First-principles data

We ran EAM (force field) on AlAgNiZr in No. 187 and found that its single-crystal elastic constant C11 is 98.16 GPa, its single-crystal elastic constant C12 is 105.4 GPa, its single-crystal elastic constant C13 is 74.78 GPa, its single-crystal elastic constant C33 is 166.8 GPa and its single-crystal elastic constant C44 is 25.60 GPa.
When Zr2VMoGa2 in P-4m2 is calculated with PET-OMat-S (machine-learned potential), the single-crystal elastic constant C11 is 151.0 GPa, the single-crystal elastic constant C12 is 170.6 GPa, the single-crystal elastic constant C13 is 85.01 GPa, the single-crystal elastic constant C33 is 250.3 GPa and the single-crystal elastic constant C44 is 73.29 GPa.